Calculated properties

| Crystal | Symmetry | System | Functional | Remark | Result |
|---|---|---|---|---|---|
| rhodium aluminide | Pm-3m, #221 | bound F–vacancy pair, with the vacancy on the Rh site,, F adjacent to 2 Al | r²SCAN+rVV10 on rescaled r²SCAN geometries | not checked against measurements | binding energy of interstitial F to the vacancy (positive if they attract, without zero-point energy) 2.83 eV; binding energy of interstitial F to the vacancy (positive if they attract, with zero-point energy from r2SCAN) 2.86 eV |
| iridium oxide | P4₂/mnm, #136 | bound F–vacancy pair, with the vacancy on the Ir site,, F adjacent to 2 Ir and 1 O, with off-site displacement of host O | DFT-r2SCAN | not checked against measurements | binding energy of interstitial F to the vacancy (positive if they attract, without zero-point energy) 1.38 eV; binding energy of interstitial F to the vacancy (positive if they attract, with zero-point energy) 1.39 eV |
| dititanium nitride | P4₂/mnm, #136 | bound F–vacancy pair, with the vacancy on the Ti site,, F coordination: 5 Ti + 2 N | PBEsol on rescaled r²SCAN geometries | not checked against measurements | binding energy of interstitial F to the vacancy (positive if they attract, without zero-point energy) 1.35 eV; binding energy of interstitial F to the vacancy (positive if they attract, with zero-point energy from r2SCAN) 1.36 eV |
| cobalt monosilicide | P2₁3, #198 | bound F–vacancy pair, with the vacancy on the Co site,, F adjacent to 1 Si | PBEsol on rescaled r²SCAN geometries | not checked against measurements | binding energy of interstitial F to the vacancy (positive if they attract, without zero-point energy) 2.98 eV; binding energy of interstitial F to the vacancy (positive if they attract, with zero-point energy from r2SCAN) 3.00 eV |